Simulation summary

| compound | case | functional | remark | Gibbs energy of activation at 25 °C taken as the largest increase from the reactants or any preceding minimum [kJ/mol] | log10(k_Eyring/s⁻¹) per bond at 25 °C with 1 mol/L etchant |
|---|---|---|---|---|---|
| aqueous oxidation of the Si-H bond of Si(BH3⁻)(SiH3)(OH)-H (a cluster model of silicon with boron) by peracetic acid | etchant conc. 1 M, single-step oxidation, 3 added explicit H₂O | PBE0-D3(BJ)/SMD//B3LYP-D4 | this method missed its lab check; B3LYP-D4 and ωB97M-V disagree, so the saddle may be misplaced | 80.7 | -1.4 |